Hf<sub>0.25</sub>Zr<sub>0.75</sub>O<sub>2</sub> + 3.12 at.% Mg (cation basis), orthorhombic Pbca, antipolar, with 1.56% of O sites empty to balance the dopant charge (stress-free, one quasi-random Zr24Hf7MgO63 cell) was studied in r2SCAN+rVV10, where its effective coordination number of magnesium equals 5.9, its d<sub>mean</sub>(Mg), bond length equals 2.131 Å, its effective coordination number of zirconium equals 6.7, its d<sub>mean</sub>(Zr), bond length equals 2.144 Å, its effective coordination number of hafnium equals 6.9 and its d<sub>mean</sub>(Hf), bond length equals 2.136 Å.